Computed values

Q: What does PBEsol give for a slab cut parallel to the (110) plane of Al2SbBi (~9 Å thick)?
A: The a is 7.653 Å, the unit cell dimension b is 7.653 Å, the ⟨d_NN⟩ is 2.682 Å and the thickness t measured between outermost atomic centres is 7.274 Å.

Task: estimate the r2SCAN result for a neutral Fe-on-Pt antisite (site 4 of 5) in FePt12In3 (space group P4/mmm) (32-atom cell, from the pure elements).
Answer: E_f 0.06 eV

Q: What does r2SCAN give for the neutral gold vacancy (V_{Au}) (site 2 of 2) in Pd12Au3Bi (space group No. 123) (cell size N_atoms = 32)?
A: The mean outward relaxation of the nearest neighbours around the defect is -0.052 Å and the maximum change in position of a host atom is 0.086 Å.

Q: What does HSE06 give for SrCuGe (space group No. 194)?
A: The density of electronic states g(E) within roughly 0.2 eV on either side of the Fermi level is 0.461 states/eV per atom.

Task: estimate the HSE06 result for Ba2Ag3In4Ga (space group C222).
Answer: density of electronic states g(E) within roughly 0.4 eV on either side of the Fermi level 0.476 states/eV per atom

Task: estimate the PBEsol result for Al3Ga2NP4 (space group No. 1) (remark: doubtful).
Answer: conduction-band effective mass 0.32 m0

Task: estimate the LDA result for a (010)-oriented TiAlV2C4 surface (space group No. 12) (slab thickness = 7.4 Å).
Answer: work function Φ 4.67 eV

Task: estimate the PBEsol result for Hf3Zr6N (space group Cmc21).
Answer: density of electronic states g(E) within roughly 0.4 eV on either side of the Fermi level 0.827 states/eV per atom, G_VRH 56.70 GPa, E_Hill 145.9 GPa, ν_H 0.287, aggregate compressional wave velocity V_P 4.606 km/s and polycrystalline shear wave velocity 2.519 km/s

Q: What does PBEsol give for Cs2MgI4 (space group No. 139)?
A: The calculated bandgap energy is 2.68 eV.

Q: What does r2SCAN give for Y3Ta6ON11 (space group No. 8) (dopants on mutually distant sites)?
A: The density of electronic states g(E) within roughly 0.4 eV on either side of the Fermi level is 0.211 states/eV per atom.

Q: What does SOGGA11 give for YCuSnS3 (space group No. 40)?
A: The hole effective mass (harmonic mean over directions) is 0.696 m0 and the median optical transition energy E_med is 4.018 eV.

Task: estimate the PBEsol result for arsenic-site germanium (Ge_{As}) in CaCuAs (space group No. 194) (1 out of 8).
Answer: density of electronic states g(E) within roughly 0.4 eV on either side of the Fermi level 0.156 states/eV per atom

Task: estimate the r2SCAN result for a (10-10)-oriented YPdZn surface (space group No. 189) (slab thickness = 12.5 Å).
Answer: specific surface energy 1.43 J m-2

Task: estimate the HSE06 result for a (100)-oriented ordered Mg0.8Zn0.2Se surface (space group No. 119) (slab thickness = 8.3 Å).
Answer: ⟨d_NN⟩ 2.489 Å, height difference between the highest and lowest nuclei in the film 6.656 Å and shortest interatomic distance d_min 2.420 Å

Q: What does SCAN+rVV10 give for W4Pt4AgAu3 (space group No. 107)?
A: The density of electronic states g(E) within roughly 0.4 eV on either side of the Fermi level is 0.409 states/eV per atom.

Task: estimate the HSE06 result for a (11-20)-oriented La2AgSi3 surface (space group No. 187) (slab thickness = 4.2 Å).
Answer: calculated bandgap energy 0.00 eV